Li3CaReN3 (R-3) / r2SCAN / r²SCAN bandgap excluding SOC: 1.29 eV
Fe₂ZnC (R3m, #160) / r2SCAN / unscreened intraband plasma energy: 4.11 eV / smallest principal Drude plasma energy ħω_p: 3.81 eV / first (lowest) plasmon energy: 13.80 eV / −Re(ε)/Im(ε) at a wavelength of 633 nm: 0.00 / solar absorptance at zero transmittance: 47 % / daylight transmission at 10 nm thickness: 25 %
Au₃Sb (Cmcm, #63) / r2SCAN / bulk resistivity times mean free path along the axis where the product is largest: 17.0 ×10⁻¹⁶ Ω m²
AgGa(IO₃)₄ (P1̄, #2) / r²SCAN+rVV10 / bulk/shear modulus ratio: 1.80 / longitudinal sound velocity: 3.72 km s⁻¹ / shear wave velocity: 2.10 km s⁻¹ / mean acoustic wave velocity: 2.33 km s⁻¹ / θ_Debye: 288 K / κ_L,min: 0.75 W/mK
LiCrV(PO₄)₂F₂ (P1, #1) / r²SCAN+U / hole mass 30° off [11̄1̄]: 1.6 m_0 / hole mass 6° off [111̄]: 2.1 m_0 / m_h* (24° from a*): 30 m_0
MgAu₆Ge₂ (C2/m, #12) / r2SCAN / volume-normalised absorption cross-section of a small spherical particle in water over 400–700 nm: 16 μm²/μm³ / volume-normalised absorption cross-section of a small spherical particle in water over 700–1350 nm: 3.9 μm²/μm³
CuZn₂Ta₂O₈ (C2/c, #15) / r2SCAN / Cu magnetic moment: 0.71 μ_B
CsCl-type caesium iodide (Pm3̄m, #221) / r²SCAN+rVV10 / theoretical direct gap E_g,dir with spin-orbit coupling included: 4.28 eV; vs measured: band gap 6.2 eV
Ca3Au4Al2 (C2/m) / r2SCAN / ⟨V_Bader⟩(Ca): 13.9 Å^3 / ⟨V_Bader⟩(Au): 33.8 Å^3 / ⟨V_Bader⟩(Al): 11.1 Å^3
Sc₂ZrRu (Immm, #71) / r2SCAN / Sc 3d contribution to N(E_F) in states per eV per Sc atom: 0.68 / Zr 4d contribution to N(E_F) in states per eV per Zr atom: 0.59 / Ru 4d contribution to N(E_F) in states per eV per Ru atom: 0.22
MgZrAu₂ (P4/mmm, #123) / r2SCAN / volume-normalised absorption cross-section of a small spherical particle in water over 400–700 nm: 23 μm²/μm³ / volume-normalised absorption cross-section of a small spherical particle in water over 700–1350 nm: 5.0 μm²/μm³
C₁₄H₁₈N₄ (Pc, #7) / r²SCAN+rVV10 / ⟨V_Bader⟩(C): 9.5 Å^3 / ⟨V_Bader⟩(H): 6.4 Å^3 / ⟨V_Bader⟩(N): 12.7 Å^3
CuMg₁₄CoO₁₆ (Pmmm, #47) / r²SCAN+U / electron effective mass m_e* along the c direction: 1.3 m_0 / electron effective mass along a: 1.8 m_0
Cs2KPuI6 (Fm-3m) / r²SCAN+rVV10 / shortest Pu–I bond length: 3.06 Å / shortest K–I bond length: 3.27 Å / shortest Cs–I bond length: 4.47 Å
TlScP₂S₆ (Fdd2, #43) / r²SCAN+rVV10 shifted to the HSE06 gap / n_a(589 nm): 2.31 / RI at 589 nm (along b): 2.37 / refractive index n_c at 589 nm: 2.49
Sr₂Mg₁₂Sn₇ (P3̄, #147) / r2SCAN / K_0: 44 GPa
Mg₅Ag (Cm, #8) / r2SCAN / shortest Mg–Ag bond length: 2.91 Å / Mg–Mg nearest-neighbor distance: 2.98 Å
La₂Ag₄Ga₃Al (P4̄m2, #115) / r2SCAN / heat of formation: -0.42 eV atom⁻¹
CsRbNaBi (P6₃mc, #186) / r²SCAN with spin–orbit coupling / r2SCAN band gap with spin-orbit coupling: 0.00 eV
Th2Co7 (R-3m) / r2SCAN / Fermi-level density of states g(E_F) in the presence of SOC: 1.03 per eV per atom
La₂FeAuC (P4/mmm, #123) / r2SCAN / shortest Fe–C bond length: 1.89 Å / shortest La–C bond length: 2.68 Å / shortest La–Au bond length: 3.28 Å
LaIn₆Bi (Cmmm, #65) / r2SCAN / N(E_F): 0.51 per eV per atom
Rb₂Pa₂USe₆ (C2/m, #12) / r²SCAN+rVV10 / net magnetic moment μ: 0.55 μ_B/atom
TlPdCl6 (C2/m) / r²SCAN+rVV10 / conduction-band effective mass: 3.20 m_0